We ran PBEsol on LuScN2 in P3m1, #156 and found that its C33 is 406.2 GPa, its C44 is 157.2 GPa, its Voigt-Reuss-Hill Poisson ratio ν_VRH is 0.186, its polycrystalline longitudinal sound velocity is 6.891 km s⁻¹, its transverse acoustic velocity vT in polycrystalline form is 4.278 km s⁻¹ and its Debye temperature ΘD from the average sound velocity is 612.3 K.

We ran PBEsol on Ag2Ni3As in R-3m, #166 and found that its C33 is 315.5 GPa, its C44 is 60.32 GPa, its orientationally averaged unscreened plasma frequency is 3.672 eV, its ab-plane unscreened plasma frequency is 3.452 eV, its c-axis Drude plasma frequency is 4.076 eV and its ρ0λ averaged over transport directions is 12.05 10⁻¹⁶ Ω m².

We ran PBEsol on MgTa3B8 in P6/mmm, #191 and found that its C33 is 399.4 GPa, its C44 is 167.1 GPa, its Voigt-Reuss-Hill Poisson ratio ν_VRH is 0.183, its polycrystalline longitudinal sound velocity is 7.218 km s⁻¹, its transverse acoustic velocity vT in polycrystalline form is 4.495 km s⁻¹ and its Debye temperature ΘD from the average sound velocity is 704.6 K.

We ran PBEsol on Cs2Ca2SbBi in P4mm and found that its C33 is 27.13 GPa, its C44 is 5.60 GPa, its Voigt-Reuss-Hill Poisson ratio ν_VRH is 0.282, its polycrystalline longitudinal sound velocity is 2.600 km s⁻¹, its transverse acoustic velocity vT in polycrystalline form is 1.433 km s⁻¹ and its Debye temperature ΘD from the average sound velocity is 136.0 K.